DFT results

| compound | case | theory | remark | result |
|---|---|---|---|---|
| amorphous InGaZnO4 of low density (5.53 g/cm³) | O atom (bonded to 1 In, 1 Ga and 2 Zn; 3.27 Å from the defect) at an O vacancy (charge +2; the missing O was bonded to 2 In and 1 Ga; nearest metals In at 2.5 Å, Ga at 3.0 Å, In at 3.0 Å, Zn at 3.1 Å and In at 3.3 Å) | r²SCAN | not checked against measurements; a learned potential made the glass; without the cell's charged background, about 0.2 eV higher per unit of positive charge; with the core hole its sign may differ | initial-state O 1s core-level shift (CLS) from the mean O binding energy in the defect-free film -0.16 eV; ΔE_B(O 1s, initial state) with respect to the same site in the defect-free cell 0.21 eV |
| amorphous Si3N4 with 4.3 NH2 and 4.3 NH per nm² | Si2Cl6 adsorbed, 1.16 nm² cell | transition-state theory on optB88-vdW//r²SCAN+rVV10 | not checked against measurements; includes a surface proton's move; one patch of a glass that a learned potential made; the slab has a lower form | k_B T² d ln k_des/dT for molecular desorption at 250 °C 1.24 eV; log10 of the rate constant for non-dissociative desorption in s⁻¹ at 150 °C 4.4; log10 of the rate constant for non-dissociative desorption in s⁻¹ at 250 °C 7.2; log10 of the rate constant for non-dissociative desorption in s⁻¹ at 350 °C 9.1; log10 of the rate constant for non-dissociative desorption in s⁻¹ at 450 °C 10.5 |
| cyclo[CH(SiI)CHCHCHCH]* → Cp* + SiI* (* = adsorbed) on Si-terminated tetragonal MoSi2(112) | - | harmonic transition-state theory on RPBE//rev-vdW-DF2 | the surface itself rearranges; a lower minimum than the products' lies just after the saddle | log10(k_rev/s⁻¹) at 300 °C, per site at unit coverages 7.5 |
| one Mg atom replacing one Si atom 1.9 Å under the Si-terminated (10-12) face of NbSi2 | - | r²SCAN+rVV10 on rescaled rev-vdW-DF2 geometries | the same calculation in rev-vdW-DF2 missed its lab check on pure metals | energy to replace one silicon atom with magnesium using the elemental solids as reservoirs 2.04 eV; E_seg (vs. equivalent site 4.1 Å deep, negative when this site is preferred) 0.39 eV |
| amorphous SiO2 surface with an OH density of 4.1 nm⁻² | reaction OH* + HCOOH → O2CH* + H2O, at a gas pressure of 10 Pa, in a 1.45 nm² simulation cell | transition-state theory on ωB97M-V//r²SCAN+rVV10 | r2SCAN+rVV10 missed its lab check on sticking probabilities; a higher saddle may lie on the way; an unconfirmed saddle; one patch of a glass that a learned potential made; other bonds change too; the slab has a lower form; with estimated vibrations | Arrhenius parameter E_a for the rate constant from the adsorbed state at 250 °C 0.88 eV; decadic logarithm of the rate coefficient in s⁻¹ for reaction out of the adsorbed state at 250 °C 3.4; log10(k_rev/s⁻¹) at 250 °C 7.1; log10 of the reaction probability at 250 °C -6.6 |
| amorphous In-Ga-Zn-O (In:Ga:Zn = 1:3:2) | hydroxyl's O at interstitial H (charge +1) | LAK with a full core hole on r²SCAN geometries | such values missed their lab check; a learned potential made the glass | defect-induced shift of the O K-edge XANES centroid for the same atom (mean of 16 sites) 0.90 eV; first-moment (centroid) shift ΔE of the O K-edge absorption versus the same atom in the defect-free host, lowest of 16 sites 0.60 eV; defect-induced shift of the O K-edge XAS centroid for the same atom (highest of 16 sites) 1.31 eV; standard deviation (1σ) of the O K-edge absorption centroid shift over 16 sites 0.21 eV |
| hydroxylated monoclinic HfO2(-111), with 2.3 terminal OH and 2.3 bridging OH per nm² | C atom (bonded to 2 H, C and Zn) of intact adsorbed ZnEt2, coverage 0.76 per nm² | HSE06 ΔSCF on r²SCAN+rVV10 geometries | its lab check passed, but had no case like this | C 1s binding energy (referenced to the vacuum level of the adsorbate-free surface, calibrated to one measured line) 288.37 eV |
| CH2COH(a) → CHCOH(a) + H(a) on the Rh(111) facet | - | r²SCAN+rVV10//rev-vdW-DF2 | not checked against measurements; the slab's lower magnetic state isn't used | ΔE_rxn (species adsorbed separately) -0.51 eV |
| single Co adsorbate per surface cell on the Si-terminated (111) surface of fluorite CoSi2 | cut leaving the top layer 0.77 Å over a (Co) layer, lateral cell area 147 Å² | r²SCAN | not checked against measurements; a lower electronic state was found but not used | fraction of reflected electrons with conserved in-plane wavevector 0.66; electron interband reflection coefficient 0.46 |
| amorphous ZrO2/amorphous Al2O3 heterostructure | O atom (bonded to 1 H at 0.96 Å and 3 Zr at 2.21 to 2.40 Å; bonded to the added H; 0.5 Å into the amorphous ZrO2 from the interface) at interstitial H (charge +1; at the interface) in a stack | r²SCAN ΔSCF on HSE06 geometries | atoms' shifts narrowly missed their lab check; one small model of the interface | O 1s chemical shift relative to the same atom in the absence of the defect 2.64 eV |
| amorphous In-Ga-Zn oxide (In:Ga:Zn = 3:1:2) | O atom (bonded to 3 In and 1 Zn; 3.46 Å from the defect) at interstitial H (charge -1; as H on metal; nearest metals Ga at 1.8 Å, In at 1.8 Å, Zn at 2.9 Å, In at 3.0 Å and In at 3.3 Å) | r²SCAN | such values missed their lab check; a learned potential made the glass; usually not the lowest form at this charge | ¹⁷O QCC (C_Q) 3.36 MHz; electric field gradient asymmetry parameter 0.70 |
| two-layer vdW heterostructure stacked AbA BcB with WSe2 beneath WSSe (Se-W-S from the bottom) | sites labeled bottom to top, uppercase for anions and lowercase for cations, strained to the same lattice parameter | rev-vdW-DF2 | not checked against measurements | calculated band gap 1.3 eV |